| formula | symmetry | case | functional | remark | result |
|---|---|---|---|---|---|
| ionizing electron–MnCl(CO)5 collision producing MnCl(CO)4 + CO⁺ + 2e in the gas phase | - | - | PBE0-D3(BJ)//ωB97X-D3(BJ) | not checked against measurements | reaction threshold energy from thermochemistry at 0 K 15.18 eV |
| gaseous tetrafluorooxotungsten (WOF4) | - | W atom (bonded to O and 4 F), isolated molecule | PBEsol ΔSCF on r²SCAN+rVV10 geometries | its lab check passed, but lacked some of these elements; its calibration, in a metal, may not carry over; functionals disagree widely; less sure for a transition metal in a compound | E_B(W 4f7/2) (E_vac = 0, calibrated to one experimental line) 44.14 eV |
| Cu | Fm-3m, no. 225 | Ti-S pair (Ti on Cu's site and S on Cu's site), supercell of 108 sites, pair distance 2.40 Å, ideal sites 2.53 Å apart, 4 shared host neighbours | PBEsol on rescaled r²SCAN geometries | the same calculation in r2SCAN missed its lab check on indium's pairs in Cu and Ag | E_b (positive if bound) 0.335 eV |
| amorphous In-Ga-Zn-O (In:Ga:Zn = 1:1:2) | - | Zn atom (bonded to 4 O at 1.83 to 2.30 Å), sample 6, generated by quenching, no defect introduced | HSE06 on r²SCAN geometries | such values missed their lab check; a learned potential made the glass | QCC C_Q for Zn-67 42.8 MHz |